| Formula | Case | Method | Remark | Lower limit of log10 of the uptake rate on Ru(0001) over that on SiOCH (150 °C) | Lower limit of log10 of the uptake rate on Ru(0001) over that on SiOCH (250 °C) | Lower limit of log10 of the uptake rate on Ru(0001) over that on SiOCH (350 °C) | Upper limit of log10 of the uptake rate on Ru(0001) over that on SiOCH (150 °C) | Upper limit of log10 of the uptake rate on Ru(0001) over that on SiOCH (250 °C) | Upper limit of log10 of the uptake rate on Ru(0001) over that on SiOCH (350 °C) |
|---|---|---|---|---|---|---|---|---|---|
| bare Ru(0001) versus methylated amorphous SiO2 (SiOCH model) with 2.8 Si-CH3 per nm² and 1.4 OH per nm² | initial uptake of (1,3-cyclohexadiene)(p-cymene)ruthenium with no inhibitor, precursor at 10 Pa | transition-state theory on optB88-vdW//r2SCAN+rVV10 (no better than guessing on published processes) | r2SCAN+rVV10 missed its lab check on sticking probabilities; first steps on ideal surfaces, not a film's selectivity; one patch of a glass that a learned potential made; the limits are for a further step that takes 1 s or no time; the slab may have a lower form; this approach missed its lab check on selectivity; uptake on Ru(0001) may be too high; uptake on SiOCH may be too low | 5.0 | 5.4 | 5.7 | 10.7 | 12.5 | 13.7 |